Simulation summary

crystal, symmetry, theory, result
Zn2La3Si4, "C2/m, #12", DFT-r2SCAN, bulk modulus 86 GPa
Ni5MgSc4, "P4/mmm, #123", DFT-r2SCAN, shear modulus 49.0 GPa; Young's modulus 128 GPa; Poisson ratio 0.31; density 5.42 g/cm³; hydrostatic bulk modulus 110 GPa; universal anisotropy index 0.08
Mo3Pu2Si4, "P21/c, #14", DFT-r2SCAN, plasma frequency 1.76 eV; rms Fermi velocity 1.58 ×10⁵ m/s; resistivity times mean free path 29.3 ×10⁻¹⁶ Ω m²; lowest plasma frequency 1.52 eV; highest plasma frequency 1.93 eV; resistivity times mean free path along best axis 24.9 ×10⁻¹⁶ Ω m²
NiY6Te5, "C2/m, #12", r²SCAN+rVV10, shear modulus 35.4 GPa; Young's modulus 87.0 GPa; Poisson ratio 0.23; density 5.96 g/cm³; hydrostatic bulk modulus 53.6 GPa; universal anisotropy index 0.40
BaSi2O2N2, Pbcn, DFT-r2SCAN, "electrons per atom (filled shells, Ba 5p) 5.9; band centre from the valence band top (filled shells, Ba 5p) -11.26 eV; electrons per atom (filled shells, Si 3p) 1.1; band centre from the valence band top (filled shells, Si 3p) -4.43 eV; electrons per atom (filled shells, O 2p) 5.3; band centre from the valence band top (filled shells, O 2p) -2.31 eV"
LaRu2Ga5, Immm, DFT-r2SCAN, mean Bader charge (La) 1.53 e; mean Bader charge (Ru) -0.97 e; mean Bader charge (Ga) 0.08 e
PtLiF5, "C2/c, #15", DFT-r2SCAN, volume 13 Å³/atom
C9H10O4, "P1, #1", DFT-HSE06, calculated band gap 4.0 eV
Ga2NaCsH8, "R-3, #148", DFT-HSE06, calculated least direct gap 6.44 eV; calculated band gap with spin-orbit coupling 6.23 eV
Ag4GaAl7, P-3m1, DFT-r2SCAN, mean Bader charge (Ag) -0.79 e; mean Bader charge (Ga) -0.79 e; mean Bader charge (Al) 0.57 e
Rb2OSeCl4, "Cmcm, #63", r²SCAN+rVV10, distance to the next valence band 0.00 eV
C16H17IN2O3, "P-1, #2", r²SCAN+rVV10 shifted to the HSE06 gap, refractive index at long wavelengths 1.78; electronic permittivity 3.18; refractive index at 589 nm 1.83; birefringence at long wavelengths 0.418; birefringence at 589 nm 0.479; Abbe number 20
Bi4Pt3RhBa2, "P-4m2, #115", r²SCAN+rVV10, plasma frequency 3.87 eV; rms Fermi velocity 5.01 ×10⁵ m/s; resistivity times mean free path 17.9 ×10⁻¹⁶ Ω m²; lowest plasma frequency 1.99 eV; highest plasma frequency 4.53 eV; resistivity times mean free path along best axis 13.1 ×10⁻¹⁶ Ω m²
Zn3AuSr, "I4mm, #107", DFT-r2SCAN, resistivity times mean free path along worst axis 20.0 ×10⁻¹⁶ Ω m²
ZrTiSnC, P63mc, DFT-r2SCAN, permittivity at 633 nm (ε1) 5.3; permittivity at 633 nm (ε2) 18
Ba3OsO6, P-1, DFT-HSE06, calculated band gap 1.0 eV
Zr5In3Se, P63/mcm, DFT-r2SCAN, mean Bader charge (Zr) 1.18 e; mean Bader charge (In) -1.49 e; mean Bader charge (Se) -1.40 e
Bi2Y4AsS, "P2/m, #10", r²SCAN+rVV10, states at the Fermi level per eV per atom of its element (Y 4d) 0.43; states at the Fermi level per eV per atom of its element (Bi 6s) 0.002; states at the Fermi level per eV per atom of its element (Bi 6p) 0.11; states at the Fermi level per eV per atom of its element (As 4s) 0.004; states at the Fermi level per eV per atom of its element (As 4p) 0.060; states at the Fermi level per eV per atom of its element (S 3p) 0.043
SrBa2SbN, "P4/mmm, #123", r²SCAN+rVV10, energy of formation -1.1 eV/atom
CuAuAl2O4, P-6m2, DFT-r2SCAN, bulk modulus 192 GPa
CaSn3Te4, I4/mmm, r²SCAN+rVV10, nearest neighbours (Ca–Te) 3.17 Å; nearest neighbours (Sn–Te) 3.17 Å
RuPbTeO6, "P312, #149", r²SCAN shifted to the HSE06 gap, refractive index at 589 nm (across c) 2.89; refractive index at 589 nm (along c) 2.33
Hg2AgAcF8, "I-4m2, #119", DFT-r2SCAN, volume 16 Å³/atom
PbVO2(PO4), P21/c, DFT-r2SCAN, nearest neighbours (P–O) 1.53 Å; nearest neighbours (V–O) 1.63 Å; nearest neighbours (Pb–O) 2.39 Å
ScNi4In, F-43m, DFT-r2SCAN, bulk modulus 164 GPa
ZnAg2, "P-3m1, #164", DFT-r2SCAN, nearest neighbours (Ag–Zn) 2.69 Å
LiMn(PO4)2, P-1, r²SCAN+U shifted to the HSE06 gap, calculated onset above band gap 0.11 eV; onset of direct absorption at 10 per μm 2.43 eV; direct absorption at 589 nm 0.00 per μm; efficiency of an ideal solar cell 0.5 μm thick by direct absorption 15.1 %
SrLiP3O9, "P-1, #2", DFT-r2SCAN, elastic constant (C45) 4.1 GPa; elastic constant (C46) 0.0 GPa; elastic constant (C56) 8.1 GPa
PuMnBaO6, "P-31c, #163", DFT-r2SCAN, hole mass (in the ab plane) 9.2 m_e
half-Heusler BiPtLa, "F-43m, #216", r²SCAN+rVV10, mean Bader basin volume (La) 22.4 Å³; mean Bader basin volume (Pt) 27.4 Å³; mean Bader basin volume (Bi) 32.5 Å³
Zn5CuPd6, "Cmmm, #65", DFT-r2SCAN, reflectance (450 nm) 52 %; reflectance (550 nm) 56 %; reflectance (633 nm) 60 %; reflectance (650 nm) 61 %
AgF3, "Im-3, #204", DFT-r2SCAN, shear modulus 14.8 GPa; Young's modulus 35.0 GPa; Poisson ratio 0.19; density 4.33 g/cm³; hydrostatic bulk modulus 18.6 GPa; universal anisotropy index 1.0